{"formula": "trigonal YSrCsBr6", "sg": "P-31c, No. 163", "xc": "r²SCAN+rVV10", "size of the Br NMR quadrupolar coupling CQ [MHz]": 55.4, "Br NQR frequency ν_NQR (highest line) [MHz]": 29.5}
{"formula": "Mg14ZnCrO16", "sg": "Pmmm", "xc": "r²SCAN+U", "size of the Cr NMR quadrupolar coupling CQ [MHz]": 31.7, "Cr NQR frequency ν_NQR (highest line) [MHz]": 17.7}